With r²SCAN, we obtain for the (100) surface plane of SnGe2 [I-4m2, no. 119] (d_slab = 4.2 Å, hydrogen termination) a surface energy relative to the bulk and H2 molecules of 0.366 J/m².